Simulation summary

We ran r2SCAN + T-matrix and Boltzmann transport on Pb on Mg's site in MgO in Fm-3m (charge +2, no free-carrier scattering, 1e20 defects/cm³) (remark: this method missed its lab check on dopants that give free carriers; the defect's scattering is probably a little low) and found that its κ$_{ph}$ at T = 200 K is 45.3 W m-1 K-1, its κ$_{ph}$ at T = 400 K is 27.2 W m-1 K-1 and its κ$_{ph}$ at T = 600 K is 18.8 W m-1 K-1.
We ran PBEsol (partly with r2SCAN force constants) + T-matrix and Boltzmann transport on Li on C's site in 3C-SiC in F-43m (charge +1, 2 unpaired electrons, Li relaxed off the site, like an interstitial beside a vacancy, no free-carrier scattering, 1e20 defects/cm³) (remark: the same calculation in r2SCAN missed its lab check on dopants that give free carriers; the defect's scattering is probably a little low; leaves out scattering by the defect's spin or reorientation; may not be converged in the phonon mesh; from a small supercell, whose images affect the defect strongly; rough, as an atom is too loosely held to be harmonic; sensitive to a small gap between the defect's levels) and found that its κ$_{ph}$ at T = 200 K is 78.3 W m-1 K-1, its κ$_{ph}$ at T = 400 K is 72.2 W m-1 K-1 and its κ$_{ph}$ at T = 600 K is 60.7 W m-1 K-1.
We ran HSE06 (partly with r2SCAN force constants) + T-matrix and Boltzmann transport on Mg on Hf's site in monoclinic HfO2 in P21/c (charge +1, 1 unpaired electron, no free-carrier scattering, 1e20 defects/cm³, averaged over directions) (remark: the same calculation in r2SCAN missed its lab check on dopants that give free carriers; the defect's scattering is probably a little low; leaves out scattering by the defect's spin or reorientation; the host's anharmonic force constants fit less well than usual) and found that its κ$_{ph}$ at T = 200 K is 12.6 W m-1 K-1, its κ$_{ph}$ at T = 400 K is 7.33 W m-1 K-1 and its κ$_{ph}$ at T = 600 K is 5.35 W m-1 K-1.
We ran r2SCAN + T-matrix and Boltzmann transport on the point defect $\mathrm{Li_{i}}$ in cubic diamond (C) (neutral, 1 unpaired electron, 1e20 defects/cm³) (remark: this method missed its lab check; leaves out scattering by the defect's spin or reorientation) and found that its κ$_{ph}$ at T = 200 K is 2220 W m-1 K-1, its κ$_{ph}$ at T = 400 K is 699 W m-1 K-1 and its κ$_{ph}$ at T = 600 K is 514 W m-1 K-1.
We ran r2SCAN + T-matrix and Boltzmann transport on the point defect $\mathrm{Sb_{Zn}}$ in cubic ZnTe (charge +1, no free-carrier scattering, 1e20 defects/cm³) (remark: this method missed its lab check on dopants that give free carriers; the defect's scattering is probably a little low) and found that its κ$_{ph}$ at T = 200 K is 10.1 W m-1 K-1, its κ$_{ph}$ at T = 400 K is 5.86 W m-1 K-1 and its κ$_{ph}$ at T = 600 K is 4.09 W m-1 K-1.
We ran r2SCAN + T-matrix and Boltzmann transport on the point defect $\mathrm{Pt_{Zn}}$ in zincite (ZnO) (charge -1, 1 unpaired electron, Pt relaxed off the site, no free-carrier scattering, 1e20 defects/cm³, averaged over directions) (remark: this method missed its lab check on dopants that give free carriers; the defect's scattering is probably a little low; leaves out scattering by the defect's spin or reorientation) and found that its κ$_{ph}$ at T = 200 K is 25.8 W m-1 K-1, its κ$_{ph}$ at T = 400 K is 16.3 W m-1 K-1 and its κ$_{ph}$ at T = 600 K is 11.8 W m-1 K-1.
We ran r2SCAN + T-matrix and Boltzmann transport on the point defect $\mathrm{H_{i}}$ in zincblende ZnSe (charge +1, no free-carrier scattering, 1e20 defects/cm³) (remark: this method missed its lab check on dopants that give free carriers; the defect's scattering is probably a little low; rough, as an atom is too loosely held to be harmonic) and found that its κ$_{ph}$ at T = 200 K is 14.8 W m-1 K-1, its κ$_{ph}$ at T = 400 K is 8.56 W m-1 K-1 and its κ$_{ph}$ at T = 600 K is 5.90 W m-1 K-1.
We ran PBEsol (partly with r2SCAN force constants) + T-matrix and Boltzmann transport on the point defect $\mathrm{C_{Be}}$ in wurtzite BeO (charge -2, C relaxed off the site, like an interstitial beside a vacancy, no free-carrier scattering, 1e20 defects/cm³, averaged over directions) (remark: the same calculation in r2SCAN missed its lab check on dopants that give free carriers; the defect's scattering is probably a little low) and found that its κ$_{ph}$ at T = 200 K is 175 W m-1 K-1, its κ$_{ph}$ at T = 400 K is 107 W m-1 K-1 and its κ$_{ph}$ at T = 600 K is 81.2 W m-1 K-1.
We ran PBEsol (partly with r2SCAN force constants) + T-matrix and Boltzmann transport on Zr on Al's site in AlSb in F-43m (charge +1, no free-carrier scattering, 1e20 defects/cm³) (remark: the same calculation in r2SCAN missed its lab check on dopants that give free carriers; the defect's scattering is probably a little low) and found that its κ$_{ph}$ at T = 200 K is 21.5 W m-1 K-1, its κ$_{ph}$ at T = 400 K is 12.8 W m-1 K-1 and its κ$_{ph}$ at T = 600 K is 9.14 W m-1 K-1.
We ran PBEsol (partly with r2SCAN force constants) + T-matrix and Boltzmann transport on the point defect $\mathrm{Ni_{i}}$ in alpha-GaN (neutral, 1e20 defects/cm³, averaged over directions) (remark: the same calculation in r2SCAN missed its lab check; rough, as an atom is too loosely held to be harmonic) and found that its κ$_{ph}$ at T = 200 K is 86.9 W m-1 K-1, its κ$_{ph}$ at T = 400 K is 62.6 W m-1 K-1 and its κ$_{ph}$ at T = 600 K is 48.9 W m-1 K-1.